Calculated properties

monoclinic ZrO2 [P21/c], N on O's site next to Si on Zr's site, charge 0, spin 1/2, on the O site with 4 Zr at a mean 2.21 Å, about C1 symmetry, nucleus: Zr with 6 O at 2.03 to 2.26 Å and 1 N at 2.46 Å, 2.46 Å from the atom with the most spin; PBEsol on HSE06 geometries (remark: this charge is never the stable one); quadrupole interaction constant eQV_zz/h for zirconium-91: 36.7 MHz; spin density integrated over the atom's Voronoi cell: 0.004 electrons
hafnium zirconium oxide (HfZrO4) [Pc, No. 7], substitutional Co on the Hf site, polar orthorhombic phase, Hf and Zr in alternate (001) planes, charge -1, spin 2, about C1 symmetry, nucleus: Zr with 7 O at 2.00 to 2.29 Å, 3.54 Å from the atom with the most spin; DD-PBE0 on HSE06 geometries (remark: not checked against measurements; the sign means little, as η is near 1); quadrupole interaction constant eQV_zz/h for zirconium-91: -23.4 MHz